First-principles data

Compound & Space group & Case & Theory & Result \\
\hline
tetragonal PbLa$_{2}$Se$_{4}$ & I-42d, No. 122 & - & r2SCAN+rVV10 & volume 27.0 Å³ per atom \\
CdSnSbP & Cc & - & HSE06 & formation energy -0.11 eV per atom \\
orthorhombic Ag$_{2}$CdSiSeS$_{3}$ & Pmn2$_{1}$, No. 31 & element: Cd & r2SCAN-L & mean shielding of ¹¹³Cd 3346 ppm; spread of ¹¹³Cd's shielding between its sites 0 ppm \\
orthorhombic Y$_{6}$Ag$_{2}$In & Immm, No. 71 & - & anisotropic Eliashberg theory in PBEsol & superconducting temperature by anisotropic Eliashberg theory 0.6 K \\